First-principles data

In5Os(BO3)6 (#2); r2SCAN meta-GGA; K_0 183 GPa
Pb2Sc12N8S3 (#187); r2SCAN meta-GGA; K_0 125 GPa
Tb3Cu3AlSi2 (Cmc21); r2SCAN meta-GGA; K_0 94 GPa
IrS2 (#2); r2SCAN meta-GGA; K_0 52 GPa
cubic spinel ZnGa2O4; r2SCAN meta-GGA; K_0 197 GPa [lab value: bulk modulus 233 GPa (spinel)]
HgIn2GaSnP5 (#5); r2SCAN+rVV10; K_0 74 GPa
NaSnP (#166); r2SCAN+rVV10; K_0 41 GPa
KCuHfSe3 (#11); r2SCAN meta-GGA; K_0 33 GPa
TmPt (#194); r2SCAN meta-GGA; K_0 116 GPa
W3Te2Se4 (Cm); r2SCAN+rVV10; K_0 45 GPa
Pm8Al3N6 (P2/m); r2SCAN meta-GGA; K_0 112 GPa
BiMgSbO6 (#113); r2SCAN+rVV10; K_0 168 GPa
Mg7VO8 (Fm-3m); r2SCAN meta-GGA; K_0 170 GPa
Sc16Ge11Se (#81); r2SCAN meta-GGA; K_0 86 GPa
Sr3FeGaO6 (#63); r2SCAN+U; K_0 124 GPa
Zr21S8 (I4/m); r2SCAN meta-GGA; K_0 126 GPa
GaVSiO5 (#62); r2SCAN meta-GGA; K_0 155 GPa
CuMnVO4 (#63); r2SCAN meta-GGA; K_0 122 GPa
Mo3GaSi5 (#5); r2SCAN meta-GGA; K_0 211 GPa
LaScSiS (#63); r2SCAN meta-GGA; K_0 92 GPa
Y5HfAl3Si6 (#44); r2SCAN meta-GGA; K_0 100 GPa
triclinic WO3 (P-1); r2SCAN+rVV10; K_0 47 GPa [lab value: WO3 (P21/c): bulk modulus 27 GPa]
Sc12Hf6Ti6C17 (P-3m1); r2SCAN meta-GGA; K_0 122 GPa
Hf2Te (#12); r2SCAN+rVV10; K_0 87 GPa